Simulation summary

* clean tungsten (110) versus OH-terminated amorphous SiO2 (4.1 OH/nm²), initial uptake of MoOCl4 after the inhibitor (dimethylamino)trimethylsilane (100 Pa; a full layer wherever it stays), 10 Pa precursor partial pressure: transition-state theory on optB88-vdW//r2SCAN+rVV10 (no better than guessing on published processes) (remark: r2SCAN+rVV10 missed its lab check on sticking probabilities; first steps on ideal surfaces, not a film's selectivity; one patch of a glass that a learned potential made; the slab has a lower form; this approach missed its lab check on selectivity; uptake on W(110) may be too high) orders of magnitude by which uptake on W(110) is faster than on SiO2 at 250 °C 17.4